Calculated properties

Nb2WSe2S4 (space group #8) was studied in HSE06+D3(BJ) (remark: doubtful: it includes the strain energy of another functional's geometry), where its mixing energy relative to Nb2WSe6 and Nb2WS6 in the C2/m structure equals 4.278 meV atom⁻¹.